First-principles data

| Crystal | Symmetry | Method | ΔEg (smallest vertical gap minus band gap, HSE06 with SOC) [eV] | Eg(HSE06) − Eg(HSE06+SOC) [eV] |
|---|---|---|---|---|
| antiperovskite Sr3SbN | Pm-3m | HSE06 with spin-orbit coupling | 0.00 | 0.09 |
| Cs3AgAu2As2 | C2/m | HSE06 with spin-orbit coupling | 0.17 | 0.10 |